Calculated properties

[PBE] MnTa in Pm-3m, no. 221: mean atomic volume = 14.3 Å³ per atom
[HSEsol] Ba2Ge5S12 in P1: mean atomic volume = 23.9 Å³ per atom